Simulation summary

## rhombohedral Ra2Mg16Ga in #160, H interstitial
r2SCAN meta-GGA results
H binding energy (one added atom): 0.30 eV
relaxation volume of one H interstitial: 0.3 Å^3
H-induced change in net cell magnetic moment (one atom added): 0.00 μ_B

## trigonal CaY2Te3 in #164, (10-12) facet
r²SCAN+rVV10 results
work function φ: 2.8 eV

## Co4Ni in I4/m
r2SCAN meta-GGA results
bulk elastic modulus: 215 GPa

## monoclinic Rh5Pt2 in #12, (111) facet
r2SCAN meta-GGA results
surface energy γ: 2.4 J m-2